Calculations on the reaction C12H28NSi* → CH2* + C11H26NSi* at a full inhibitor layer of (dimethylamino)dimethyl(octyl)silane (bound by SiMe2(nOct)(NMe2) → SiC12H28N* + ½ H2; 1.3 per nm²) on clean Cu(111) (surface cell area 1.48 nm²) with transition-state theory on r2SCAN+rVV10 (remark: this method missed its lab check on layers' densities and losses; counts from a higher form of the layer; faster ways of decomposing weren't searched; no saddle was found; the product can fall back, so it assumes a further step that takes 1 s; the products may lie far above their lowest places; with estimated vibrations) yield a log10(r_net / s⁻¹) per site at 150 °C, competing reactions neglected of -17.4, a log10(r_net / s⁻¹) per site at 250 °C, competing reactions neglected of -14.0, a log10(r_net / s⁻¹) per site at 350 °C, competing reactions neglected of -11.8 and a log10(r_net / s⁻¹) per site at 450 °C, competing reactions neglected of -10.2.

Calculations on the reaction NH2* + HexSH → C6H13S* + NH3 (HexSH = hexanethiol) on amorphous Si₃N₄ surface with 4.3 NH₂ nm⁻² and 4.3 NH nm⁻² (at a gas pressure of 10 Pa, in a 1.16 nm² simulation cell) with transition-state theory on r2SCAN+rVV10 (remark: this method missed its lab check on sticking probabilities; its edge-sharing tetrahedra may be unusually reactive; one patch of a glass that a learned potential made; the slab has a lower form) yield a log10 of the back-reaction rate constant in s⁻¹ at 250 °C of 1.1.

With transition-state theory on optB88-vdW//r2SCAN+rVV10, we obtain for MoF6 adsorbed on chlorinated monoclinic HfO2(-111), with 2.3 terminal Cl and 6.9 bridging Cl per nm² (1.31 nm² cell) (remark: not checked against measurements; includes the strain of a crowded layer) a log10 of the first-order rate constant for molecular desorption in s⁻¹ at 150 °C of 12.0, a log10 of the first-order rate constant for molecular desorption in s⁻¹ at 250 °C of 12.7 and a log10 of the first-order rate constant for molecular desorption in s⁻¹ at 350 °C of 13.1.

With r2SCAN+rVV10, we obtain for the reaction MoCl5 → MoCl4* + Cl* (opening one of the surface's Si-O bonds) on α-cristobalite SiO2(101) with 4.9 OCH3 per nm² (1.63 nm² cell) an interatomic distance across the newly formed Mo–O bond in the relaxed product of 1.84 Å and an interatomic distance across the newly formed Cl–Si bond in the relaxed product of 2.03 Å.

Calculations on tricarbonyl(2,3-dimethylbutadiene)ruthenium adsorbed on Si₀.₅Ge₀.₅(100)-(2×1) slab with one H adsorbed on each atom of the surface dimers (at a gas pressure of 10 Pa, in a 1.22 nm² simulation cell) with transition-state theory on HSE06-D3(BJ)//r2SCAN+rVV10 (remark: not checked against measurements; one random arrangement of the alloy) yield a log10(equilibrium coverage) of the molecularly adsorbed species at 250 °C, as a fraction of sites and with reactions neglected of -8.0.

Calculations on tricarbonyl(2,3-dimethylbutadiene)ruthenium adsorbed on hydroxylated rutile SnO₂(110) carrying 4.7 terminal OH per nm² and 4.7 bridging OH per nm² (at a gas pressure of 10 Pa, in a 1.29 nm² simulation cell) with transition-state theory on rev-vdW-DF2//r2SCAN+rVV10 (remark: not checked against measurements; sensitive to the slab's thickness) yield a log10(equilibrium coverage) of the molecularly adsorbed species at 250 °C, as a fraction of sites and with reactions neglected of -9.5.

With rev-vdW-DF2//r2SCAN+rVV10, we obtain for MoO2Cl2 adsorbed on a full inhibitor layer of pyrrole (bound by pyrrole → C4H4N* + ½ H2; 3.9 per nm²), less one molecule per cell, on clean TiN (100) facet (surface cell area 1.78 nm²) (remark: not checked against measurements) a molecular E_ads, negative for exothermic adsorption of -3.08 eV.

With transition-state theory on optB88-vdW//r2SCAN+rVV10, we obtain for bis(ethylcyclopentadienyl)ruthenium adsorbed on a full inhibitor layer of (dimethylamino)trimethylsilane (bound by SiMe3(NMe2) → SiC3H9* + C2H6N*; 1.1 per nm²) on 0.25 ML O(hcp)/Ru(0001) in the (2×2) phase (at a gas pressure of 10 Pa, in a 1.76 nm² simulation cell) (remark: not checked against measurements; with estimated vibrations) a log10(equilibrium coverage) of the molecularly adsorbed species at 250 °C, as a fraction of sites and with reactions neglected of -3.9.

Calculations on the reaction Ge-H* + MoCl5 → Ge-MoCl4* + HCl on Ge(100)-(2×1), with one H on each dimer atom (1.28 nm² cell) with HSE06-D3(BJ)//r2SCAN+rVV10 (remark: r2SCAN+rVV10 missed its lab check on barriers) yield a ΔE‡ relative to the separated reactants of -0.62 eV.

With r2SCAN+rVV10, we obtain for H2 adsorbed on a full inhibitor layer of trimethylamine (bound by NMe3 → C3H8N* + ½ H2; 3.3 per nm²) on clean Mo(110) (surface cell area 1.54 nm²) a shortest H–H distance between the molecule and the surface of 2.67 Å and a net Bader charge of the adsorbed molecule of -0.03 e.

Calculations on the reaction C3H9Si* + H2O → C3H10OSi + H* at a full inhibitor layer of (dimethylamino)trimethylsilane (bound by SiMe3(NMe2) + H* → SiC3H9* + C2H7N; 2.8 per nm²) on wurtzite CoO(0001) with 5.7 bridging OH per nm² (a model of native cobalt oxide) (at a gas pressure of 10 Pa, in a 1.40 nm² simulation cell) with transition-state theory on rev-vdW-DF2//r2SCAN+rVV10 (remark: r2SCAN+rVV10 missed its lab check on layers' densities and losses; a higher saddle may lie on the way; a lower path may exist; includes a rearrangement of the surface; the saddle covers only part of the step; this method nearly closes the oxide's gap; with estimated vibrations) yield a log10[k(250 °C)/s⁻¹] for the adsorbed precursor state reacting of 0.9.

Calculations on the reaction O-[C4H12NSi]* + Ru(EtCp)2 → O-Ru(EtCp)* + [C4H12NSi]EtCp (Ru(EtCp)2 = bis(ethylcyclopentadienyl)ruthenium) at a full inhibitor layer of bis(dimethylamino)dimethylsilane (bound by SiMe2(NMe2)2 + H* → SiC4H12N* + C2H7N; 2.0 per nm²), less one molecule per cell, on model native oxide of Mo: a-MoO₃, 4.1 OH nm⁻² (at a gas pressure of 10 Pa, in a 1.46 nm² simulation cell) with transition-state theory on rev-vdW-DF2//r2SCAN+rVV10 (remark: not checked against measurements; from a constrained structure, not a true saddle; its electronic state is in doubt; one patch of a glass that a learned potential made; the adsorbed precursor is ionized, so this holds only at about one per cell; with estimated vibrations) yield a log10[k(250 °C)/s⁻¹] for the adsorbed precursor state reacting of -19.0.